First-principles data

Q: What does r2SCAN give for an O atom (bonded to 1 In, 2 Ga and 1 Zn; 3.46 Å from the defect) at interstitial H (charge +1; as a hydroxyl; nearest metals Ga at 2.6 Å, In at 2.6 Å, Zn at 2.6 Å, Zn at 2.9 Å and Ga at 3.2 Å) in a-InGaZnO₄ (remark: such values missed their lab check; a learned potential made the glass; includes a lasting rearrangement of the glass; the sign means little, as η is near 1)?
A: The ¹⁷O C_Q is -3.06 MHz and the electric field gradient asymmetry parameter is 0.94.